{"compound": "NbBa2TlO6", "space_group": "I4/m, no. 87", "system": "(101)-oriented surface", "method": "r2SCAN meta-GGA", "remark": "may be polar", "surface energy per unit area [J m-2]": 1.19}
{"compound": "Mg3Rh4Al", "space_group": "Im-3m", "system": "(110) surface", "method": "r2SCAN meta-GGA", "surface energy per unit area [J m-2]": 1.83}